## orthorhombic Hf3S4 (Pnnm, #58)
Boltzmann transport at a constant relaxation time (r2SCAN's bands fitted to HSE06's, with spin-orbit coupling) results
undoped Seebeck coefficient at room temperature: -6 uV/K
inertial (conductivity) effective mass at room temperature with 10²⁰ electrons/cm³: 0.42 m₀
CRTA Seebeck coefficient α at an n-type carrier density of 10²⁰ cm⁻³ and 300 K: -6 uV/K
hole conductivity effective mass m*c (p = 10²⁰ cm⁻³, T = 300 K): 0.44 m₀
CRTA Seebeck coefficient α at a p-type carrier density of 10²⁰ cm⁻³ and 300 K: -5 uV/K
Nv*K* for electrons (n = 10²⁰ cm⁻³, T = 300 K): 3.2

## rhombohedral BiCuTe2 (R3m, #160), temperature: 300, bands: hse06
Boltzmann transport at a constant relaxation time (r2SCAN's bands fitted to HSE06's, with spin-orbit coupling) results
undoped Seebeck coefficient at room temperature: -60 uV/K

## orthorhombic La2BiO2 (Cmcm, #63), temperature: 300, bands: hse06
Boltzmann transport at a constant relaxation time (r2SCAN's bands fitted to HSE06's, with spin-orbit coupling) results
undoped Seebeck coefficient at room temperature: 94 uV/K